Calculated properties

[EAM (force field)] Pt₂Pd₂CoNi₃ (C2/m): atomic volume = 12.8 Å³ per atom
[G0W0+BSE] NaLiSrSiO4 (I-4), -3% biaxial strain in the (001) plane: binding energy of the lowest zero-momentum exciton = 0.763 eV, n(589 nm) with excitonic effects = 1.746